Simulation summary

Within r²SCAN, Au2AgPd7Sn2 (Cm, #8) (remark: doubtful: it includes the strain energy of another functional's geometry) is found to have a ΔE_mix vs. Amm2 AuAg4Sn and Amm2 AuPd4Sn of -17.16 meV atom⁻¹.